Computed values

monoclinic HfO2 (P21/c), N on O's site next to interstitial H by DFT (r2SCAN) (remark: the host may rearrange around N_O–H_i(+5); N_O–H_i(+5) may not be converged) → binding energy E_b (N_O^+4 + H_i^+1 → (N_O-H_i)^+5, > 0 is attractive) -0.55 eV